Calculated properties

| Formula | Symmetry | Method | Remark | Energy of mixing from SrCaCo4Ga4 and SrCaCo4B4 in the F222 structure [meV/atom] |
|---|---|---|---|---|
| monoclinic SrCaCo4Ga3B | C2, No. 5 | AM05 | doubtful: it includes the strain energy of another functional's geometry | 15.30 |